Calculated properties

| crystal | case | theory | remark | result |
|---|---|---|---|---|
| clean Si(111)-2×2 with adatoms | band of the bend of SiH bonded to three Si (2 modes per cell) at the reacting site after the step GeH4(g) → GeH3* + H* (at an adatom and the nearest rest atom (bare Si and bare Si)), cell area 1.5 nm² | r2SCAN+rVV10 | the product may have lower forms | harmonic wave number of the lowest-energy mode in the band 625 cm-1; harmonic vibrational frequency of the band's highest mode 630 cm-1 |
| SiO₂ (amorphous, surface OH: 4.1 nm⁻²) | band of the rock of CH3 bonded to Si (the highest in wavenumber of 3 such; 2 modes per cell) at the reacting site after the step O-H* + SiMe3(NMe2) → O-SiMe2(NMe2)* + CH4, cell area 1.5 nm² | r2SCAN+rVV10 | such values missed their lab check in r2SCAN+rVV10; one small patch, and a learned potential made the glass; noisy force constants; the product may have lower forms | harmonic wave number of the lowest-energy mode in the band 840 cm-1; harmonic vibrational frequency of the band's highest mode 865 cm-1; harmonic IR band position for out-of-plane polarization 854 cm-1; harmonic frequency for in-plane polarization 843 cm-1 |